Within HSE06 on r²SCAN geometries, the 24 Ga atoms in low-density amorphous structure of InGaZnO<sub>4</sub> at 4.75 grams per cubic centimetre (quenched structure 6, no defects) (remark: such values missed their lab check; a learned potential made the glass) is found to have an overall mean magnitude of the ⁷¹Ga NMR quadrupolar coupling C_Q of 18.4 MHz and a mean abs(C_Q) of ⁷¹Ga (22 sites, Ga–O CN = 4) of 18.8 MHz.

Within HSE06 on r²SCAN geometries, the 18 Ga atoms in amorphous mixed oxide of indium, gallium and zinc in the atomic proportions 2:1:1 (quenched structure 6, no defects) (remark: such values missed their lab check; a learned potential made the glass) is found to have an overall mean magnitude of the ⁷¹Ga NMR quadrupolar coupling C_Q of 17.6 MHz, a mean abs(C_Q) of ⁷¹Ga (13 sites, Ga–O CN = 4) of 18.1 MHz and a mean abs(C_Q) of ⁷¹Ga (5 sites, Ga–O CN = 5) of 16.2 MHz.